PET-OMAD-S (machine-learned potential) gives GaBP2 [No. 160] (-2% equibiaxial strain in (0001)) a lowest optical phonon at the zone centre (negative if imaginary) of 119.8 cm⁻¹. GFN1-xTB (tight binding) gives GeSi3 [No. 160] (+3% equibiaxial strain in (0001)) a lowest optical phonon at the zone centre (negative if imaginary) of 79.85 cm⁻¹. rVV10 gives SnGeO2 [No. 129] (-1.5% equibiaxial strain in (001)) a lowest optical phonon at the zone centre (negative if imaginary) of 43.78 cm⁻¹. RPBE predicts that MgCrO4 [I41/amd] has a lowest optical phonon at the zone centre (negative if imaginary) of 80.63 cm⁻¹. PBEsol+D3(BJ) predicts that a 2D slab of Ga2TeSe has a lowest optical phonon at the zone centre (negative if imaginary) of 47.16 cm⁻¹. SevenNet-l3i5+D3(BJ) (machine-learned potential) predicts that Nb2ScLaO8 [No. 82] has a lowest optical phonon at the zone centre (negative if imaginary) of 90.93 cm⁻¹. PET-OMAD-S (machine-learned potential) predicts that Al2AsSb [No. 156] has a lowest optical phonon at the zone centre (negative if imaginary) of 57.20 cm⁻¹. DFT (r2SCAN) gives Au2Hf [No. 139] (2 GPa) a lowest optical phonon at the zone centre (negative if imaginary) of 97.09 cm⁻¹.